DFT results

compound  symmetry  system  functional  remark  result
Hf4S2Se5Te  Pm  Sb substituting for Se (site 4 of 5), 1 in 20  HSE06+D3(BJ)  -  theoretical gap between filled and empty levels 0.000 eV; theoretical widest gap near the Fermi level 0.303 eV
CdZnO2  I-42d  Ga substituting for Zn, 1 in 8  r2SCAN+D4  -  substitution energy -1.13 eV
Rb2SiH5F  I4mm  neutral F vacancy, 36-atom cell  DD-PBE0  doubtful  theoretical widest gap near the Fermi level 2.673 eV
MgZn3S4  P3m1  P substituting for S (site 7 of 8), 1 in 24  DFT (PBEsol)  -  net spin moment of the cell 0.999 μB; largest spin moment on one atom 0.426 μB
hexagonal Zn₃Rh₂Y  No. 191  neutral Rh vacancy defect, supercell of 36 atoms  HSE06 hybrid DFT  -  density of states within about 0.4 eV of the Fermi level 0.413 states/eV per atom
cubic CmPd₃  No. 221  (111) surface plane, 4.7 Å thick film  DFT-LDA  not the ground state  density of states within about 0.2 eV of the Fermi level 0.527 states/eV per atom; spin polarisation near the Fermi level 7.93 %; largest spin moment on one atom 6.605 μB
Ta3Nb4Mn  P4/mmm  (110) surface, 4.5 Å film  DFT (PBEsol)  -  net magnetic moment 0.13 μB/atom
tetragonal GaIn₂AsSb₂  No. 119  (100) surface plane, 8.8 Å thick film  HISS+SOC  -  electron affinity 3.76 eV
cubic Zr2C  Fd-3m  -  HSE06 hybrid DFT  -  density of states within about 0.4 eV of the Fermi level 0.282 states/eV per atom
cubic BaKSb  No. 216  (110) surface plane, 14.4 Å thick film  DFT (PBEsol)  -  surface energy 0.36 J/m2
rhombohedral B₂PSb  No. 160  (112̄0) surface plane, 6.9 Å thick film  r2SCAN meta-GGA  -  theoretical band gap 0.61 eV
tetragonal Ga₃VNb₄  No. 140  -  r2SCAN+SOC  doubtful: it includes the strain energy of another functional's geometry  formation energy -0.40 eV/atom
monoclinic SnAgFrCl₄F₂  No. 5  -  DFT (PBEsol)  -  mean electron effective mass 0.73 m_e
hexagonal Sc₄ZnC₂Bi  No. 187  -  MACE-MPA-0 (machine-learned potential)  -  shear modulus (Hill average) 44.73 GPa; Young's modulus (Hill average) 111.7 GPa; elastic constant C11 149.1 GPa; elastic constant C12 54.32 GPa; elastic constant C13 36.01 GPa; elastic constant C33 123.0 GPa
orthorhombic Ga₂InP₂Sb  No. 44  (010) surface plane, 4.1 Å thick film  HSE06 hybrid DFT  -  theoretical band gap 1.21 eV
orthorhombic NiBaGe  No. 62  (100) surface plane, 11.7 Å thick film  optB88-vdW  -  density of states within about 0.2 eV of the Fermi level 0.796 states/eV per atom
hexagonal Cu₃Co₂Zr₃  No. 189  (101̄0) surface plane, 11.3 Å thick film  MACE-MPA-0 (machine-learned potential)  -  surface energy 2.08 J/m2
Ga3Al5P8  R3m  -  r2SCAN meta-GGA  -  theoretical widest gap near the Fermi level 1.844 eV; theoretical gap between filled and empty levels 1.844 eV
monoclinic BiHg₄S₂Cl₅  No. 4  Cd at the Hg position (site 2 of 4), 1-in-8 replacement  r2SCAN meta-GGA  -  substitution energy -1.05 eV
tetragonal Ga₄PdSc₅  No. 123  -  PET-OMAD-S (machine-learned potential)  -  volume 18.0 Å³/atom
triclinic V₃S₅  No. 1  neutral S vacancy defect (site 2 of 10), 32-atom simulation cell, V-rich chemical potentials  DFT (PBEsol)  -  formation energy 1.01 eV
Nb2VMo  Fm-3m  (110) surface, 4.5 Å film  r2SCAN meta-GGA  -  work function 4.46 eV
rhombohedral Sb₂S₂Te  No. 166  2D sheet, 3-layer stack  r2SCAN+D4  -  cleavage energy 0.26 J/m2
monoclinic Au₂AgRbSe₂  No. 12  -  r2SCAN meta-GGA  -  formation energy -0.52 eV/atom
La2WMoC3  Cm  -  r2SCAN meta-GGA  -  shortest distance between two atoms 2.044 Å
ScCoC2  P4/nmm  (100) surface, 15.0 Å film  r2SCAN meta-GGA  -  theoretical band gap 0.00 eV
TiPtSi  P63mc  neutral Si vacancy, 36-atom cell  DFT (PBEsol)  -  density of states within about 0.4 eV of the Fermi level 0.538 states/eV per atom
orthorhombic ordered Si₀.₅Sn₀.₅  No. 58  (110) surface plane, H-terminated 9.8 Å slab  mBEEF  -  electron affinity 3.81 eV
TiTaNiAl5  P4/mmm  Cd substituting for Al (next to 8 Al and 4 Ta), 1 in 20  SOGGA  -  density of states within about 0.4 eV of the Fermi level 0.812 states/eV per atom; spin polarisation near the Fermi level 1.18 %; largest spin moment on one atom 0.344 μB
Ta2MoN3  P-6m2  -  r2SCAN+rVV10  -  theoretical band gap 0.00 eV
monoclinic Ga₂AlZr₆N₃  No. 12  -  WC  -  volume 16.0 Å³/atom
Ba3ScZr2O9  P-3m1  Sr substituting for Ba (site 2 of 2), 1 in 6  TM  -  density of states within about 0.4 eV of the Fermi level 0.623 states/eV per atom